## amorphous SiO2 with a surface OH concentration of 4.1 per nm², reaction O-SiH(NMe2)2* → O-SiH(NMeCH2)* + HNMe2 (hydrogen transfer between ligands; following O-H* + SiH(NMe2)3 → O-SiH(NMe2)2* + HNMe2; the grafted Si is bonded to one O of the surface), 1.45 nm² cell
transition-state theory on ωB97M-V//r2SCAN+rVV10 results
remark: not checked against measurements; one patch of a glass that a learned potential made; the products lie above the transition state
lg(k/s⁻¹) at 100 °C: -21.1
lg(k/s⁻¹) at 200 °C: -13.8
lg(k/s⁻¹) at 300 °C: -9.1
lg(k/s⁻¹) at 400 °C: -5.7

## Si(001)-(2×1):H surface, apart from the reacting sites, reaction GeH3* + H* → GeH2* + H2(g) (elimination from an adsorbed fragment; the group's H leaves with the other site's H, and its Ge atom bonds to that site) at the two atoms of one dimer (Si-GeH3 and Si-H), 2.36 nm² cell
transition-state theory on HSE06-D3(BJ)//r2SCAN+rVV10 results
remark: not checked against measurements; a lower path may exist; the saddle may be that of another motion
lg(k/s⁻¹) at 400 °C: -5.8
lg(k/s⁻¹) at 600 °C: -0.9
lg(k/s⁻¹) at 800 °C: 2.1
lg(k/s⁻¹) at 1000 °C: 4.2